According to r²SCAN, W$_{2}$O$_{3}$(PO$_{4}$)$_{2}$ [Pnma] has a mean W Bader volume of 9.0 Å^3, a mean P Bader volume of 2.7 Å^3 and a mean O Bader volume of 15.8 Å^3.